Simulation summary

crystal & space group & functional & remark & result & experimental value \\
\hline
monoclinic AgNbO$_{4}$ & P2$_{1}$/m, no. 11 & r2SCAN & - & net moment 0.00 μB/atom & - \\
millerite (NiS) & R3m, no. 160 & r2SCAN+rVV10 & the magnetic order is undecided & largest atomic moment 0.30 μB; magnetisation 0.00 T; size of the spin polarisation at Fermi level 0.00 %; lead of parallel spins over the best other order -1.1 meV per magnetic atom & NiS (nickel arsenide structure, P63/mmc): ordered moment 1.7 μB (for Ni, low-temperature antiferromagnetic phase) \\
monoclinic Co$_{2}$CuGe$_{3}$ & P2$_{1}$/c, no. 14 & r2SCAN & - & energy of formation -0.01 eV/atom & - \\
monoclinic PbAu$_{2}$O$_{5}$ & C2/c, no. 15 & r2SCAN+rVV10 & - & density 10.57 g/cm³; energy above competing phases 146 meV/atom; cohesive energy 3.53 eV/atom & - \\